Calculated properties

Li2Ba2BiP (No. 187) | r2SCAN+rVV10 | occupation n_3p per P atom 4.9 | P 3p-band center vs. VBM (occupied states) -1.55 eV
Ag3ReCl2F6 (C2/m) | r²SCAN | occupation n_4d per Ag atom 9.9 | Ag 4d-band center vs. VBM (occupied states) -2.18 eV | occupation n_5d per Re atom 4.0 | Re 5d-band center vs. VBM (occupied states) -5.06 eV | occupation n_3p per Cl atom 5.6 | Cl 3p-band center vs. VBM (occupied states) -3.30 eV
Sr2Au3GaSn4 (No. 115) | r²SCAN | occupation n_5s per Sn atom 1.5 | barycentre of the filled part of the Sn 5s band referenced to the Fermi energy -7.50 eV | occupation n_5p per Sn atom 3.1 | barycentre of the filled part of the Sn 5p band referenced to the Fermi energy -3.13 eV
BiCrWO6 (No. 102) | r2SCAN+U | occupation n_5d per W atom 3.0 | W 5d-band center vs. VBM (occupied states) -5.09 eV | occupation n_2p per O atom 4.9 | O 2p-band center vs. VBM (occupied states) -3.60 eV
CsAlTiO4 (No. 44) | r²SCAN | occupation n_5p per Cs atom 5.9 | Cs 5p-band center vs. VBM (occupied states) -6.57 eV | occupation n_3p per Al atom 0.7 | Al 3p-band center vs. VBM (occupied states) -2.76 eV | occupation n_3d per Ti atom 2.1 | Ti 3d-band center vs. VBM (occupied states) -2.70 eV
La4Rh4O11 (No. 6) | r²SCAN | occupation n_2p per O atom 4.8 | O 2p-band center vs. VBM (occupied states) -4.04 eV
Cs8Sb2Te (Immm) | r2SCAN+rVV10 | occupation n_5s per Te atom 1.9 | Te 5s-band center vs. VBM (occupied states) -10.42 eV | occupation n_5p per Te atom 5.3 | Te 5p-band center vs. VBM (occupied states) -1.94 eV
Ba4RhIr2O10 (No. 36) | r²SCAN | occupation n_2p per O atom 5.0 | O 2p-band center vs. VBM (occupied states) -3.60 eV